Within PET-OMat-S (machine-learned potential), Hf$_6$NiGa$_2$ (P-62m) is found to have a shear modulus (Hill average) of 51.38 GPa, a Young's modulus (Hill average) of 134.1 GPa, an elastic constant C11 of 185.6 GPa, an elastic constant C12 of 77.32 GPa, an elastic constant C13 of 95.25 GPa and an elastic constant C33 of 134.1 GPa.
PtPdSi$_2$ (P2$_1$/m) was studied in MACE-MPA-0 (machine-learned potential), where its shear modulus (Hill average) equals 65.70 GPa, its Young's modulus (Hill average) equals 173.9 GPa, its Poisson's ratio (Hill average) equals 0.323, its longitudinal speed of sound in a polycrystal equals 5.037 km/s, its transverse speed of sound in a polycrystal equals 2.574 km/s and its elastic Debye temperature equals 348.3 K.
Pd$_2$AsTe (P-6m2) was studied in MACE-MPA-0 (machine-learned potential), where its shear modulus (Hill average) equals 15.79 GPa, its Young's modulus (Hill average) equals 45.27 GPa, its elastic constant C11 equals 145.4 GPa, its elastic constant C12 equals 117.1 GPa, its elastic constant C13 equals 87.87 GPa and its elastic constant C33 equals 147.3 GPa.
Within MACE-MPA-0 (machine-learned potential), Sc$_4$GaN$_5$ (I4/m) is found to have a shear modulus (Hill average) of 131.7 GPa, a Young's modulus (Hill average) of 322.6 GPa, an elastic constant C11 of 355.7 GPa, an elastic constant C12 of 118.9 GPa, an elastic constant C13 of 114.3 GPa and an elastic constant C33 of 353.6 GPa.
Within MACE-MPA-0 (machine-learned potential), MoWAl$_2$Co$_4$ (Amm2) is found to have a shear modulus (Hill average) of 64.29 GPa, a Young's modulus (Hill average) of 173.0 GPa, a Poisson's ratio (Hill average) of 0.345, a longitudinal speed of sound in a polycrystal of 5.367 km/s, a transverse speed of sound in a polycrystal of 2.608 km/s and an elastic Debye temperature of 375.9 K.
Ti$_4$Te$_5$S (C2/m) was studied in PET-MAD-S 1.6 (machine-learned potential), where its shear modulus (Hill average) equals 33.05 GPa, its Young's modulus (Hill average) equals 80.93 GPa, its Poisson's ratio (Hill average) equals 0.225, its longitudinal speed of sound in a polycrystal equals 3.929 km/s, its transverse speed of sound in a polycrystal equals 2.342 km/s and its elastic Debye temperature equals 268.5 K.
Fe2Pd9Cu (P4/mmm) was studied in PET-OMat-S (machine-learned potential), where its shear modulus (Hill average) equals 57.93 GPa, its Young's modulus (Hill average) equals 153.5 GPa, its elastic constant C11 equals 188.8 GPa, its elastic constant C12 equals 123.9 GPa, its elastic constant C13 equals 125.5 GPa and its elastic constant C33 equals 189.0 GPa.
Within EAM (force field), Co$_6$PdPt$_3$Ni$_4$ (P1) is found to have a shear modulus (Hill average) of 56.96 GPa, a Young's modulus (Hill average) of 155.7 GPa, a Poisson's ratio (Hill average) of 0.367, a longitudinal speed of sound in a polycrystal of 4.619 km/s, a transverse speed of sound in a polycrystal of 2.117 km/s and an elastic Debye temperature of 310.7 K.
Hf$_4$Mo$_3$ (C2/m) was studied in PET-OMat-S (machine-learned potential), where its shear modulus (Hill average) equals 47.70 GPa, its Young's modulus (Hill average) equals 128.4 GPa, its Poisson's ratio (Hill average) equals 0.346, its longitudinal speed of sound in a polycrystal equals 4.023 km/s, its transverse speed of sound in a polycrystal equals 1.952 km/s and its elastic Debye temperature equals 244.8 K.
Within MACE-MPA-0+D3(BJ) (machine-learned potential), Sc$_3$SbSe$_2$Te$_4$ (Pm) is found to have a shear modulus (Hill average) of 20.69 GPa, a Young's modulus (Hill average) of 49.26 GPa, a Poisson's ratio (Hill average) of 0.191, a longitudinal speed of sound in a polycrystal of 3.105 km/s, a transverse speed of sound in a polycrystal of 1.919 km/s and an elastic Debye temperature of 209.2 K.
Within SevenNet-0 (machine-learned potential), ZrSi$_6$C$_3$Ge$_4$ (Cm) (remark: doubtful: it relaxed to a cell whose proportions differ from the given one's by over 8%) is found to have a shear modulus (Hill average) of 27.68 GPa, a Young's modulus (Hill average) of 76.61 GPa, a Poisson's ratio (Hill average) of 0.384, a longitudinal speed of sound in a polycrystal of 5.631 km/s, a transverse speed of sound in a polycrystal of 2.446 km/s and an elastic Debye temperature of 333.3 K.
Within MACE-MPA-0 (machine-learned potential), CoPd$_5$Ni$_6$ (Pmm2) is found to have a shear modulus (Hill average) of 45.60 GPa, a Young's modulus (Hill average) of 126.0 GPa, a Poisson's ratio (Hill average) of 0.381, a longitudinal speed of sound in a polycrystal of 4.857 km/s, a transverse speed of sound in a polycrystal of 2.130 km/s and an elastic Debye temperature of 304.6 K.
Within DFT (r2SCAN), Rb$_2$CaHgF$_6$ (Fm-3m) is found to have a shear modulus (Hill average) of 19.68 GPa, a Young's modulus (Hill average) of 53.04 GPa, an elastic constant C11 of 102.7 GPa, an elastic constant C12 of 35.52 GPa and an elastic constant C44 of 13.55 GPa.
Within PET-OMat-S (machine-learned potential), Co$_3$Ga (Cmcm) (at the lattice parameters of Co$_3$Si) is found to have a shear modulus (Hill average) of 78.67 GPa, a Young's modulus (Hill average) of 210.7 GPa, a Poisson's ratio (Hill average) of 0.339, a longitudinal speed of sound in a polycrystal of 5.820 km/s, a transverse speed of sound in a polycrystal of 2.870 km/s and an elastic Debye temperature of 435.1 K.
Within DFT (PBEsol), Cs$_2$CdF$_4$ (I4/mmm) is found to have a shear modulus (Hill average) of 14.30 GPa, a Young's modulus (Hill average) of 38.03 GPa, an elastic constant C11 of 69.18 GPa, an elastic constant C12 of 19.99 GPa, an elastic constant C13 of 23.52 GPa and an elastic constant C33 of 62.08 GPa.
Lu4Sb3Se (Pmm2) was studied in PET-OMat-S (machine-learned potential), where its shear modulus (Hill average) equals 39.00 GPa, its Young's modulus (Hill average) equals 96.24 GPa, its Poisson's ratio (Hill average) equals 0.234, its longitudinal speed of sound in a polycrystal equals 3.624 km/s, its transverse speed of sound in a polycrystal equals 2.136 km/s and its elastic Debye temperature equals 232.7 K.
Cs$_2$RbRhO$_6$ (Fm-3m) was studied in PET-OMat-S (machine-learned potential), where its shear modulus (Hill average) equals 13.06 GPa, its Young's modulus (Hill average) equals 33.89 GPa, its elastic constant C11 equals 61.69 GPa, its elastic constant C12 equals 11.06 GPa, its elastic constant C44 equals 8.10 GPa and its Poisson's ratio (Hill average) equals 0.298.
Within PET-MAD-S 1.6+D3(BJ) (machine-learned potential), LiC$_2$N$_3$ (Cmcm) is found to have a shear modulus (Hill average) of 19.95 GPa, a Young's modulus (Hill average) of 50.11 GPa and a Poisson's ratio (Hill average) of 0.256.
Within PET-MAD-S 1.6 (machine-learned potential), TaNbN$_2$ (P3m1) is found to have a shear modulus (Hill average) of 59.31 GPa, a Young's modulus (Hill average) of 164.4 GPa, an elastic constant C11 of 290.9 GPa, an elastic constant C12 of 195.1 GPa, an elastic constant C13 of 163.9 GPa and an elastic constant C33 of 626.6 GPa.
Within EAM (force field), Au3Cu (Pm-3m) is found to have a shear modulus (Hill average) of 30.15 GPa, a Young's modulus (Hill average) of 86.23 GPa, an elastic constant C11 of 223.3 GPa, an elastic constant C12 of 195.2 GPa, an elastic constant C44 of 50.06 GPa and a Poisson's ratio (Hill average) of 0.430.
Within rev-vdW-DF2, PbO (P6$_3$mc) is found to have a shear modulus (Hill average) of 4.87 GPa, a Young's modulus (Hill average) of 13.80 GPa, an elastic constant C11 of 53.36 GPa, an elastic constant C12 of 50.88 GPa and an elastic constant C13 of 13.02 GPa.
Pb$_4$CdSnS$_6$ (P2/m) was studied in PET-OMat-S (machine-learned potential), where its shear modulus (Hill average) equals 23.29 GPa, its Young's modulus (Hill average) equals 61.21 GPa, its Poisson's ratio (Hill average) equals 0.314, its longitudinal speed of sound in a polycrystal equals 3.566 km/s, its transverse speed of sound in a polycrystal equals 1.857 km/s and its elastic Debye temperature equals 209.8 K.
Cr3NbZr2N6 (P3m1) was studied in PET-OMat-S (machine-learned potential), where its shear modulus (Hill average) equals 116.4 GPa, its Young's modulus (Hill average) equals 294.4 GPa, its elastic constant C11 equals 383.2 GPa, its elastic constant C12 equals 117.2 GPa, its elastic constant C13 equals 150.7 GPa and its elastic constant C33 equals 286.6 GPa.
YB$_6$ (Pm-3m) was studied in SevenNet-l3i5 (machine-learned potential), where its shear modulus (Hill average) equals 48.30 GPa, its Young's modulus (Hill average) equals 132.7 GPa, its elastic constant C11 equals 369.2 GPa, its elastic constant C12 equals 77.32 GPa, its elastic constant C44 equals 17.96 GPa and its Poisson's ratio (Hill average) equals 0.373. Measurements on YB6 (Pm-3m) find a Young's modulus of 383 GPa.